First-principles data

- monoclinic Hf$_{2}$VS$_{4}$Se$_{2}$ [C2/m], two-dimensional structure, 1 monolayer: SevenNet-l3i5 (machine-learned potential) (remark: doubtful: it includes the strain energy of another functional's geometry) formation energy -1.22 eV/atom
- orthorhombic Fe$_{3}$Co$_{3}$Pt$_{2}$ [Fmmm]: DFT-PBEsol formation energy -0.08 eV/atom
- cubic Rh$_{3}$Ga [Pm$\bar{3}$m]: DFT-PBEsol formation energy -0.25 eV/atom
- rhombohedral Pd$_{3}$B$_{2}$ [R$\bar{3}$c]: DFT-r2SCAN formation energy -0.15 eV/atom